First-principles data

Formula, Case, Theory, Mean Bader net atomic charge on aluminum [e], Mean Bader net atomic charge on zirconium [e], Mean Bader net atomic charge on oxygen [e]
polar orthorhombic (Pca21) ZrO2 with Al on 6.25% of the cation sites and compensating vacancies on 1.56% of the O sites, "clamped to the polar phase's (001) plane at -2% biaxial strain, in its own lowest orientation, one quasi-random Zr30Al2O63 cell", r²SCAN+rVV10, 2.59, 2.69, -1.36